Simulation summary

monoclinic MgCa5S6 (space group C2/m), neutral V(Ca) center (site 1 of 3), 36-atom supercell
functional: r2SCAN+D3(BJ)
remark: doubtful: the moment doesn't fit the electron count, so bands are partly filled on this k-mesh
net spin magnetic moment per cell: 1.01 μB
maximum site-projected spin moment: 0.142 μB

monoclinic Cu5Ni6Ta (space group P2/m), neutral Ta(Cu) center (next to 3 Cu, 8 Ni and 1 Ta), 24-atom supercell, referenced to the pure elements
functional: DFT-r2SCAN
E_f: -0.63 eV

NbW2ReSe8 (space group Imm2)
functional: r2SCAN+D3(BJ)
a: 3.312 angstrom
b lattice parameter: 26.15 angstrom
cell parameter along the c axis: 5.733 angstrom

tetragonal Cu2Au3 (space group I4/mmm)
functional: MACE-MPA-0 (machine-learned potential)
GH: 28.79 GPa
VRH-averaged elastic modulus E: 80.50 GPa
elastic stiffness constant C11: 164.9 GPa
elastic stiffness constant C12: 108.4 GPa
elastic stiffness constant C13: 124.0 GPa
elastic stiffness constant C33: 142.5 GPa

cubic Al8Ir4V3 (space group Pm-3m)
functional: PBEsol+DMFT
largest persistent d-electron local moment in the paramagnet: 2.377 μB
max. d-shell μ_inst: 2.812 μB

SrAg3Ga2 (space group P6/mmm), Sn substituting for Ga, 1 in 12
functional: DFT-r2SCAN
mean density of states in a window of roughly ±0.4 eV centred on EF: 0.431 states/eV per atom

tetragonal NiPt2Fe (space group I-4m2), (100) facet, 5.6 Å thick layer
functional: DFT-r2SCAN
remark: doubtful
spin polarisation near the Fermi level: -51.62 %

tetragonal V3Te2 (space group I4/mmm), Se(Te) center, 1-in-10 replacement
functional: r2SCAN+D3(BJ)
mean density of states in a window of roughly ±0.4 eV centred on EF: 0.681 states/eV per atom

monoclinic VZrSe4 (space group P2_1), (100) facet, 11.1 Å thick layer
functional: DFT-PBEsol
remark: doubtful: the cells may differ in a second way, such as a distortion that only some of them made, so their differences needn't come from the stated change
vacuum work function: 5.25 eV

stannite SnHgCu2S4, Bi(Cu) center, 1-in-8 replacement
functional: DFT-r2SCAN
calculated ε(lowest unoccupied) − ε(highest occupied): 0.000 eV

monoclinic In3SbS6 (space group P2_1/m), Pb(Sb) center, 1-in-4 replacement
functional: DFT-HSE06
remark: doubtful: it includes the strain energy of another functional's geometry
substitutional energy: 0.42 eV

monoclinic Sn2Au (space group C2/c), (001) facet, 10.7 Å thick layer
functional: r2SCAN+SOC
remark: doubtful
mean density of states in a window of roughly ±0.2 eV centred on EF: 0.484 states/eV per atom